r²SCAN molecular dynamics predicts that the recoil ejection of O from the surface of bare tetragonal SrTiO3(001), SrO-ended (kick along the outward normal to the O atom, which has 1 O-Ti and 4 O-Sr bonds to the surface and is outermost, 1.21 nm² cell at 0 K, one trajectory after a recoil of 10.05 eV) (remark: the fragment may still share charge with the slab where its flight was stopped) has a ΔE_pot(t = 45.57 fs) of 6.45 eV and a ΔE_pot(t = 53.79 fs) of 7.13 eV.
r²SCAN predicts that an In atom (bonded to 6 O; 2.69 Å from the defect) at interstitial H (charge +1; as a hydroxyl; nearest metals In at 2.6 Å, In at 2.7 Å, In at 2.8 Å, In at 2.9 Å and In at 3.0 Å) in amorphous In-Zn oxide (In:Zn = 2:1) (remark: such values missed their lab check, which had only other elements; a learned potential made the glass) has a QCC C_Q for In-115 of 139 MHz and an electric field gradient asymmetry parameter of 0.89.
r²SCAN predicts that F diffusion in bulk Ru (remark: this method missed its lab check) has an energy of substitutional F above the most favourable F configuration there of 0.00 eV and an energy penalty for interstitial occupancy by F relative to its most stable state there of 1.39 eV.
rev-vdW-DF2 gives the elementary step CH3CHCH* → CH3CCH* + H* on the Al/Cu-terminated θ-CuAl2(101) surface (remark: this method missed its lab check) a barrier height from the adsorbed reactant to the transition state of 1.20 eV.
HSE06 (partly with r²SCAN force constants) + T-matrix and Boltzmann transport gives Ir on Ga's site in zinc-blende GaAs (F-43m) (charge +1, 1 unpaired electron, no free-carrier scattering, 1e20 defects/cm³) (remark: the same calculation in r2SCAN missed its lab check on dopants that give free carriers; the defect's scattering is probably a little low; leaves out scattering by the defect's spin or reorientation; rough, as its electronic state depends on the k-points) a κ_L (300 K, boundary MFP 20 nm) of 5.15 W m⁻¹ K⁻¹, a κ_L (300 K, boundary MFP 100 nm) of 8.79 W m⁻¹ K⁻¹ and a κ_L (300 K, boundary MFP 1000 nm) of 11.7 W m⁻¹ K⁻¹.
LAK ΔSCF on r²SCAN geometries predicts that an O atom (bonded to 2 Ta at 1.87 to 1.92 Å with an angle of 157°; 3.4 Å from the defect's centre; 5.2 Å into the amorphous Ta2O5 from the electrode's outer plane) at N on O's site (2.0 Å into the amorphous Ta2O5 from the electrode's outer plane) in a stack of amorphous Ta2O5 capacitor with TiN(001) electrodes and 5.2 excess O atoms per nm² (remark: atoms' shifts narrowly missed their lab check; one small model of the interface) has an O 1s binding energy shift with respect to the same atom without the defect of -0.27 eV.
HSE06 gives germanium at a substitutional site paired with boron at a substitutional site (Ge_C–B_C) in diamond (carbon) (charge 0, spin 1/2, about C3v symmetry, nucleus: Ge with 3 C at 1.78 Å and 1 B at 1.86 Å, part of the defect, 1.86 Å from the atom with the most spin) (remark: the isotropic part lacks core polarization) a principal HFCC A(⁷³Ge), smallest in magnitude of -31.4 MHz, a germanium-73 hyperfine tensor eigenvalue with the middle absolute value of -31.4 MHz and a germanium-73 hyperfine interaction along the principal axis of strongest coupling of -103 MHz.
r²SCAN+rVV10 gives the reaction Si-O + NH3 → Si-NH2 + H-O of one molecule with one Si-O bond in SiOₓ glass (x = 1.5, simulated as Si44O66) (single bond of length 1.64 Å chosen for a low saddle-point energy, nearest neighbours 3 O and 1 Si for the attacked Si and 2 Si for the leaving O, angle at the latter 141°) (remark: the glass is a bond-switching model) a zero-point vibrational energy correction for the pre-reactive complex with respect to the separated molecule and glass of 0.14 eV, a ZPE of the transition state minus that of the free gas and the empty glass of -0.01 eV and a ZPE(products) − ZPE(free reactant molecule) − ZPE(empty glass) of 0.07 eV.
DD-PBE0 on HSE06 geometries predicts that hydrogen in an interstitial position paired with an yttrium atom occupying a hafnium lattice site (H_i–Y_Hf) in monoclinic hafnium(IV) oxide (P2_1/c, #14) (q = -1, S = 1/2, approximately C1 symmetry) (remark: this charge is never the stable one) has a net unpaired spin on all hydrogen atoms combined of 0.01 electrons, a net unpaired spin on all hafnium atoms combined of 0.63 electrons, a net unpaired spin on all oxygen atoms combined of 0.35 electrons and a net unpaired spin on all yttrium atoms combined of 0.00 electrons.
BEEF-vdW on rev-vdW-DF2 geometries gives an ordered monolayer of the phosphonic acid C4H11O3P (R-PO(OH)2 → RPO3H* + ½ H2, R = butyl) on bare (100)-oriented ZrN surface (molecules packed at 3.82 per nm², 2 to a cell) (remark: this kind of calculation missed its lab check; such changes were mostly too negative) a work function change upon coating of 0.26 eV.
r²SCAN gives an O vacancy holding one H (charge 0; as H on metal; the missing O was bonded to 3 Ga; nearest metals Ga at 1.5 Å, Ga at 2.0 Å, Ga at 3.0 Å, Ga at 3.2 Å and Ga at 3.3 Å) in am-Ga2O3 (remark: not checked against measurements; a learned potential made the glass; this form is never the stable one in HSE06) a standard deviation of the full EPR spectrum due to In, Ga and H hyperfine splittings of 91.1 mT, an RMS field spread σ_B of the whole In, Ga and H EPR hyperfine pattern about its center of gravity (largest single-nucleus contribution excluded) of 43.3 mT and a normalized participation ratio of the spin density (~180-atom cell) of 0.040.
optB88-vdW//rev-vdW-DF2 predicts that a layer of adsorbed CH3CH(CH2)CH3 on the Al/Cu-terminated (001) facet of η2-CuAl (lattice axes ordered b < c < a) (periodic surface cell of 1.23 square nanometres) (remark: not checked against measurements) has an integral formation energy per adsorbate at 5.7 nm⁻², CH4(g)/H2(g) references of 2.25 eV.
ωB97M-V//ωB97X-D3(BJ) gives the gas-phase dissociation Ni(NMe2)2⁺ → Ni(NMe2) + NMe2⁺ (rearranged) (remark: not checked against measurements; a ground state's spin is unsure; spin-contaminated) a 0 K dissociation energy of 1.80 eV.
r²SCAN predicts that ZnSe (F-43m) with N on 1.56% of the Se sites (3.4×10²⁰ cm⁻³) (periodic array of neutral dopants, at the undoped r2SCAN lattice, no spin-orbit coupling) (remark: not checked against measurements) has an E_V − E_F (undoped host with the same number of holes in jellium) of 0.091 eV.
RPBE on rescaled r²SCAN geometries gives a substrate-free layer, 2.4 nm thick, parallel to the (111) plane of cubic ScAl2 (Fd-3m, #227) (21 atomic planes, Al termination top and bottom, bulk-truncated d_12(Al–Sc) = 1.64 Å, 300 K, I ∥ [10-1]) (remark: not checked against measurements) a G_ball/W (ΔE_F = -0.2 eV) of 15.1 G₀/nm, a G_ball/W (ΔE_F = -0.1 eV) of 14.9 G₀/nm, a G_ball/W (ΔE_F = +0.1 eV) of 10.8 G₀/nm and a G_ball/W (ΔE_F = +0.2 eV) of 10.5 G₀/nm.
HSE06 on r²SCAN geometries gives a Ga atom (bonded to 4 O; 3.79 Å from the defect) at interstitial H (charge -1; as H on metal; nearest metals Ga at 1.6 Å, In at 2.0 Å, Zn at 3.0 Å, Ga at 3.1 Å and In at 3.5 Å) in amorphous In-Ga-Zn oxide (In:Ga:Zn = 2:3:1) (remark: such values missed their lab check; a learned potential made the glass; usually not the lowest form at this charge; includes a lasting rearrangement of the glass) a ⁷¹Ga QCC (C_Q) of -14.5 MHz.
HSE06-D3(BJ)//r²SCAN+rVV10 gives the reaction Mn* + CH3CN(g) → Mn(CH3CN)* at a top Mn atom (originally bonded to 5 Cl) on MnCl2(10-14) surface (in-plane supercell area: 1.58 nm2) (remark: not checked against measurements) a ligand-uptake reaction energy of -0.83 eV.
PBEsol ΔSCF on r²SCAN+rVV10 geometries predicts that a Cl atom (bonded to W) of intact adsorbed WOCl4 on TiN(100) (clean surface) (surface coverage 0.86 nm⁻²) (remark: its lab check passed, but had no case like this; a charge-transfer final state, so the main line may lie higher) has a BE(Cl 2p3/2) relative to the Fermi edge with single-line experimental calibration of 198.00 eV.
transition-state theory with Eckart tunneling on PW6B95-D3(BJ)//ωB97X-D3(BJ) predicts that the gas-phase reaction Ru(C2H5)Cp(CO)2 + Si(O)(OSiH3)2 → Ru(OSi(OSiH3)2(CH2CH3))Cp(CO)2 (second reactant: a molecular model of a silanone, which is an Si=O; surface modeled: silica) (remark: not checked against measurements; overstated, as the saddle lies below the reactants) has a base-10 logarithm of the limiting high-pressure rate constant k_∞ in cm³ molecule⁻¹ s⁻¹ at 100 °C of -16.5, a base-10 logarithm of the limiting high-pressure rate constant k_∞ in cm³ molecule⁻¹ s⁻¹ at 200 °C of -16.5, a base-10 logarithm of the limiting high-pressure rate constant k_∞ in cm³ molecule⁻¹ s⁻¹ at 300 °C of -16.5 and a base-10 logarithm of the limiting high-pressure rate constant k_∞ in cm³ molecule⁻¹ s⁻¹ at 400 °C of -16.4.
r²SCAN gives Bi on Al's site in YAl3N4 (Cm) (an ordered alloy, on the 2a site with 4 N neighbours at a mean 1.96 Å) a QTAIM charge of the Bi atom with the defect in the +2 charge state of 1.78 e, a QTAIM charge of the Bi atom with the defect in the +1 charge state of 1.49 e, a QTAIM charge of the Bi atom with the defect in the 0 charge state of 1.31 e, a QTAIM charge of the Bi atom with the defect in the -1 charge state of 0.77 e and a QTAIM charge of the Bi atom with the defect in the -2 charge state of 0.34 e.
r²SCAN gives a Zn atom (bonded to 5 O; 3.48 Å from the defect) at an O vacancy holding one H (charge -1; as H on metal; the missing O was bonded to 1 In, 2 Ga and 1 Zn; nearest metals Zn at 1.9 Å, Ga at 1.9 Å, In at 2.5 Å, Ga at 2.9 Å and Ga at 3.1 Å) in amorphous InGaZnO4 (remark: not checked against measurements; a learned potential made the glass; it may ionize in a larger cell; metals trap two of the electrons, and in HSE06 such forms are almost never as stable as charge +1; includes a lasting rearrangement of the glass; without the cell's charged background, about 0.2 eV higher per unit of positive charge; with the core hole its sign may differ) a Zn 1s BE shift (initial state only) vs. mean Zn BE of the defect-free film of 0.05 eV and a Zn 1s binding energy shift without final-state effects, relative to the same atom in the absence of the defect of 0.16 eV.
HSE06-D3(BJ)//r²SCAN+rVV10 with a CCSD(T) cluster correction gives the etch step (*N)2(*NH)SiCl + HF(g) + HF(g) → (*N)(*NH)SiClF + *NH + HF(g) (HF breaking the Si-N back bond (to *N), with a second HF as the proton's relay) on β-Si3N4(0001) with 6.0 Cl and 6.0 NH per nm² (1.50 nm² cell) (remark: r2SCAN+rVV10 missed its lab check on barriers; a higher saddle may lie on the way; the saddle covers only a later part of the step) an E(TS) − E(adsorbed reactants) of 2.34 eV and a barrier height relative to the separated reactants of 1.87 eV.
transition-state theory on HSE06-D3(BJ)//r²SCAN+rVV10 predicts that the reaction H* + H* → H2(g) (recombinative desorption) at two bonded surface atoms (Al-H and Sb-H) on otherwise clean AlSb(110) (1.61 nm² cell) (remark: r2SCAN+rVV10 missed its lab check on barriers) has a log10 of the rate coefficient for crossing the barrier, in s⁻¹, at 400 °C of 5.3, a log10 of the rate coefficient for crossing the barrier, in s⁻¹, at 550 °C of 6.7 and a log10 of the rate coefficient for crossing the barrier, in s⁻¹, at 700 °C of 7.7.
HSE06 on r²SCAN geometries predicts that an O atom (bonded to 2 In and 2 Ga; 3.95 Å from the defect) at an O vacancy (charge 0; the missing O was bonded to 2 In and 2 Zn; nearest metals In at 1.7 Å, Zn at 1.7 Å, In at 2.4 Å, Zn at 2.7 Å and Zn at 3.1 Å) in amorphous In-Ga-Zn-O (In:Ga:Zn = 5:1:6) (remark: such values missed their lab check; a learned potential made the glass) has an electric quadrupole coupling constant C_Q of the O-17 nucleus of 3.33 MHz.